{"formula": "2H-WSe2", "sg": "P63/mmc", "case": "O on Se's site next to Ta on W's site, 2H polytype, at the measured lattice, charge -1, atom: W with 1 O at 2.07 Å and 5 Se at 2.52 to 2.54 Å, 2.1 Å from the defect", "xc": "HSE06 ΔSCF on r2SCAN geometries", "remark": "such values missed their lab check, which had only other elements", "W 4f core-level shift relative to the perfect crystal [eV]": -0.18}